When MgV2S5O (space group Cm) is calculated with SCAN (remark: doubtful: it includes the strain energy of another functional's geometry), the ΔH_mix relative to MgV2O6 (C2/m) and MgV2S6 (C2/m) is 37.53 meV/atom.
We ran r²SCAN on monoclinic MgV2S4O2 (space group Cm, monoclinic) (remark: doubtful: the cell and its end members may not have kept one structure) and found that its ΔH_mix relative to MgV2O6 (C2/m) and MgV2S6 (C2/m) is 54.79 meV/atom.